## Ga3PO7 [R3m], neutral O vacancy (2-fold site), 33-atom cell, from the pure elements
SevenNet-l3i5 (machine-learned potential) results
formation energy: 4.27 eV

## Ga2AlInO6 [R3], neutral In-on-Ga antisite (site 1 of 2), 40-atom cell, from the pure elements
MACE-MPA-0 (machine-learned potential) results
formation energy: 1.28 eV

## nickel oxide [P4_2/mmc], neutral oxygen-site vacancy, supercell of 32 atoms, under oxygen-rich conditions
r²SCAN+rVV10 results
remark: doubtful: it includes the strain energy of another functional's geometry
formation energy: 4.14 eV

## In3AlPAs3 [P3m1], neutral In vacancy (site 1 of 3), 32-atom cell, from the pure elements
PBE+D3(BJ) results
remark: doubtful: it includes the strain energy of another functional's geometry
formation energy: 2.74 eV

## ordered Hf0.25Zr0.75O2 [P-42m], neutral zirconium-site vacancy (4-fold site), 24-atom cell, chemical potentials of the pure elements
MACE-MPA-0 (machine-learned potential) results
formation energy: 15.45 eV

## MgZnO2 [Pmn21], neutral Zn interstitial, 32-atom cell, from the pure elements
MACE-MPA-0 (machine-learned potential) results
formation energy: 3.72 eV

## willemite-II Si3N4 [I-43d], neutral Si vacancy, 28-atom cell, N-rich
PBE+D4 results
formation energy: 7.99 eV

## niobium diselenide, neutral niobium-site vacancy in a sheet, supercell of 36 atoms, under selenium-rich conditions
PBEsol results
formation energy: 2.56 eV

## boron phosphide [I-4m2], neutral boron-site vacancy, in-plane strain: +1.6% biaxial, plane: (001), cell size: 32 atoms, μ_P at the P-rich limit
PBE results
formation energy: 3.05 eV

## K2AgBi [Cmcm], neutral silver-site vacancy, 32-atom cell, chemical potentials of the pure elements
PBE results
remark: doubtful: the k-mesh, or the interpolation on it, may be too coarse
formation energy: 0.76 eV

## Zn2Ga3AlO8 [R-3m], neutral Al-on-Zn antisite, 28-atom cell, from the pure elements
PBEsol+D3(BJ) results
remark: doubtful: it includes the strain energy of another functional's geometry
formation energy: -0.91 eV

## Si2CGe [Pm], neutral C vacancy (site 1 of 3), 24-atom cell, from the pure elements
PET-OMat-S (machine-learned potential) results
formation energy: 1.18 eV

## polar orthorhombic hafnium oxide [Pca2_1], neutral oxygen-site vacancy (3-fold site), supercell of 24 atoms, under hafnium-rich conditions
LDA results
remark: doubtful: it includes the strain energy of another functional's geometry
formation energy: 1.27 eV

## GaBSb2 [P-4m2], neutral interstitial antimony, 32-atom cell, chemical potentials of the pure elements
r2SCAN results
formation energy: 3.20 eV

## BeO [P42/mnm], neutral Be vacancy, 32-atom cell, Be-rich
PET-OMat-S (machine-learned potential) results
formation energy: 8.41 eV

## CdZnSSe [P3m1], neutral Se vacancy (next to 3 Cd and 1 Zn), 32-atom cell, from the pure elements
SevenNet-l3i5 (machine-learned potential) results
formation energy: 2.18 eV

## Hf3Ru3BiAs2 [P3], neutral Hf vacancy, 27-atom cell, from the pure elements
PET-OMat-S (machine-learned potential) results
remark: doubtful
formation energy: 0.50 eV

## Ir7Pt [Cmmm], neutral Pt vacancy, 32-atom cell, Ir-rich
r2SCAN results
formation energy: 1.58 eV

## potassium iron(II) fluoride [I4/mcm], neutral interstitial oxygen atom, 30-atom cell, chemical potentials of the pure elements
PBEsol results
formation energy: -1.57 eV

## ordered Ge0.5Si0.5O2 [P2_1], neutral germanium antisite on the silicon site, 24-atom cell, chemical potentials of the pure elements
PBE+D3(BJ) results
remark: doubtful: it includes the strain energy of another functional's geometry
formation energy: 3.60 eV

## ordered In0.5Ga0.5P0.5As0.5 [P3m1], neutral gallium antisite on the indium site, 36-atom cell, chemical potentials of the pure elements
PBE results
formation energy: -0.28 eV

## B2NP [P3m1], neutral boron-site vacancy (3-fold site), 36-atom cell, chemical potentials of the pure elements
revTPSS results
remark: doubtful: it includes the strain energy of another functional's geometry
formation energy: -0.22 eV

## TiSnS3Se [P3m1], neutral sulfur-site vacancy (site 3 of 3), 24-atom cell, chemical potentials of the pure elements
LDA results
remark: doubtful: it includes the strain energy of another functional's geometry
formation energy: 2.27 eV

## AgP2BiSe6, neutral bismuth antisite on the selenium site (3-fold site) in a sheet, 30-atom cell, chemical potentials of the pure elements
r2SCAN results
remark: doubtful: it includes the strain energy of another functional's geometry
formation energy: 1.27 eV

## ordered In0.6Al0.4As [R3m], neutral aluminum-site vacancy (site 2 of 2), 40-atom cell, chemical potentials of the pure elements
LDA results
remark: doubtful: it includes the strain energy of another functional's geometry
formation energy: 3.48 eV

## Na2AuSn [F-43m], neutral Au vacancy, 32-atom cell, from the pure elements
WC results
remark: doubtful: it includes the strain energy of another functional's geometry
formation energy: 1.55 eV

## ordered RbLiSe0.5S0.5 [P2_1/m], neutral sulfur-site vacancy, 24-atom cell, chemical potentials of the pure elements
PBEsol results
formation energy: 4.55 eV

## HfZr7N8 [C2/m], neutral Zr vacancy (site 1 of 4), 32-atom cell, from the pure elements
r²SCAN+D3(BJ)-ATM results
remark: doubtful: it includes the strain energy of another functional's geometry
formation energy: 2.41 eV

## GaAlS3 [R3c], neutral sulfur antisite on the aluminum site, 40-atom cell, chemical potentials of the pure elements
MACE-MPA-0+D3(BJ) (machine-learned potential) results
formation energy: 4.49 eV

## ordered Mg0.5CdZn0.5SO [Amm2], neutral interstitial zinc, 32-atom cell, chemical potentials of the pure elements
r2SCAN results
formation energy: 2.25 eV

## copper chromium disulfide [R3m], neutral sulfur-site vacancy (6-fold site), 28-atom cell, chemical potentials of the pure elements
revPBE results
remark: doubtful: it includes the strain energy of another functional's geometry
formation energy: 1.97 eV

## potassium zirconate [Pnma], neutral interstitial helium atom, 24-atom cell, chemical potentials of the pure elements
SevenNet-l3i5 (machine-learned potential) results
formation energy: 0.39 eV